Calculated properties

## amorphous In-Zn-O with In:Zn = 5:1, In atom (bonded to 7 O; 3.93 Å from the defect) at interstitial H (charge -1; as H on metal; nearest metals In at 1.9 Å, In at 1.9 Å, In at 3.1 Å, In at 3.3 Å and Zn at 3.4 Å)
HSE06 on r2SCAN geometries results
remark: such values missed their lab check, which had only other elements; a learned potential made the glass; usually not the lowest form at this charge
QCC C_Q for In-115: -299 MHz

## interfacial diffusion of W at the Cu(111)/β-Si₃N₄(0001) coincidence interface, lattices matched 9:1 by surface cells, in-plane rotation 0°, Si₃N₄ lattice strained to fit by -0.3% and -0.3%
r2SCAN results
remark: this method missed its lab check; an idealized interface
ΔE_sub of W relative to the most stable W state there: 0.00 eV
energy of substitutional W paired with an Cu-site vacancy, relative to the lowest-energy W state there: 0.55 eV
energy of interstitial or interstitialcy W above the most favourable W configuration there: 0.43 eV